{"formula": "Sr4Ca3Al5", "sg": "P63/mmc", "xc": "r2SCAN+rVV10", "formation enthalpy [eV/atom]": -0.07}
{"formula": "Gd3NSe3", "sg": "Pnma", "xc": "r²SCAN", "compression modulus [GPa]": 61}
{"formula": "Mg2IrGe", "sg": "P63/mmc", "xc": "r²SCAN", "volume per atom [Å^3/atom]": 17.3}
{"formula": "Rb3Nb(O2)4", "sg": "I-42m", "xc": "HSE", "theoretical minimum direct band gap [eV]": 4.80, "theoretical band gap in the presence of spin-orbit coupling [eV]": 4.64, "theoretical density [g/cc]": 3.82, "energy above the convex hull of competing phases [meV/atom]": 93}
{"formula": "KNdW2O8", "sg": "C2/m", "xc": "DD-r2SCANH", "remark": "4f levels left out", "DD-r2SCANH minimum direct gap minus fundamental gap [eV]": 0.01}
{"formula": "Y2HfO5", "sg": "Cmcm", "xc": "HSE", "theoretical minimum direct band gap [eV]": 5.94, "theoretical band gap in the presence of spin-orbit coupling [eV]": 5.79}
{"formula": "Bi16Ni7MoO48", "sg": "C2/m", "xc": "r2SCAN+U", "remark": "the magnetic order is undecided", "total magnetic moment per atom [μ_B/atom]": 0.03}
{"formula": "Ba3Al3N5", "sg": "P-1", "case": "neutral aluminum vacancy (VAl)", "xc": "r²SCAN", "change in total supercell magnetisation on introducing a vacancy [μ_B]": 1}
{"formula": "alpha-Y2Si2O7", "case": "gap: HSE06", "xc": "the Bethe-Salpeter equation (on r2SCAN's bands)", "BSE-calculated electron–hole binding energy of the lowest-lying spin-singlet exciton [eV]": 1.062, "splitting between the lowest singlet and the lowest bright exciton [meV]": 393, "E(first non-dark singlet) − E(S_1) [meV]": 0.000, "total oscillator strength density of the lowest-lying bright exciton [per nm³]": 0.33, "lowest bright exciton oscillator strength for optimally polarised light [per nm³]": 1.0, "exciton singlet–triplet splitting [meV]": 42.7}
{"formula": "SrRhGa4Ge2", "sg": "P4/mmm", "xc": "r²SCAN", "formation enthalpy [eV/atom]": -0.46}
{"formula": "Zr2TaTe6", "sg": "C2/m", "xc": "r2SCAN+D4", "total magnetic moment per atom [μ_B/atom]": 0.00}
{"formula": "PtTi3N2", "sg": "P63/mmc", "case": "(10-12) facet", "xc": "r²SCAN", "surface energy γ [J/m^2]": 1.98}
{"formula": "Ca2VO3", "sg": "C2/m", "xc": "HSE", "formation enthalpy [eV/atom]": -2.80}
{"formula": "Ni3RhSi2", "sg": "Pmc21", "xc": "r²SCAN", "volume per atom [Å^3/atom]": 11.5}
{"formula": "La3GaSe6", "sg": "Cmc21", "xc": "DD-RSH-CAM with spin-orbit coupling", "theoretical DD-RSH-CAM E_g(min. direct) − E_g(fundamental) [eV]": 0.00}
{"formula": "Cs2AgTaSe4", "sg": "Fddd", "xc": "r²SCAN", "formation enthalpy [eV/atom]": -1.15}